Computed values

amine-functionalized monoclinic HfO$_2$(001) (3.8 bridging NH$_2$ per nm², 3.8 bridging OH per nm²), band of the symmetric C-H stretch of CH3 bonded to Si (3 modes per cell) at the reacting site after the step N-H* + SiMe3(NMe2) → N-SiMe3* + HNMe2, lateral cell size 1.1 nm² | PBEsol (remark: such values missed their lab check in r2SCAN+rVV10; the product may have lower forms) | mean harmonic wavenumber weighted by IR intensity: 2943 cm-1
α-cristobalite SiO2(101) with 4.9 single silanols per nm², band of the O-H stretch of OH bonded to Hf and Si (one mode per cell) at the reacting site after the step O-HfCl3* + MeNH2 → O-HfCl2(NHMe)* + HCl (earlier: HfCl4 binds at O-H and loses Cl as HCl), 1.6 nm² cell | rev-vdW-DF2 (remark: such values missed their lab check in r2SCAN+rVV10; the product may have lower forms) | band position (harmonic approximation): 3549 cm-1
(0001)-oriented β-Si$_3$N$_4$ with 6.0 NH$_2$ and 6.0 NH surface species per nm², band of the Si-N stretch of NH2 bonded to Hf and Si (2 modes per cell) at the reacting site after the step N-HfCl(NH2)2* + NH3 → N-Hf(NH2)3* + HCl (earlier: HfCl4 binds at N-H and loses Cl as HCl, then NH3 replaces the grafted group's Cl with NH2, releasing HCl (twice)), lateral cell size 1.5 nm² | PBEsol (remark: such values missed their lab check in r2SCAN+rVV10; the product may have lower forms; less sure, as it couples to atoms that were held) | mean harmonic wavenumber weighted by IR intensity: 776 cm-1
bare Ru(0001), band of the rock of CH3 bonded to three Ru (the lower in wavenumber of 2 such; one mode per cell) at the reacting site after the step SiMe3* → SiMe2* + Me* (earlier: SiMe3(NMe2) dissociates at its bond to NMe2), 1.0 nm² cell | r²SCAN+rVV10 (remark: such values missed their lab check in r2SCAN+rVV10; the product may have lower forms) | band position (harmonic approximation): 440 cm-1 | harmonic band position after H → D exchange: 329 cm-1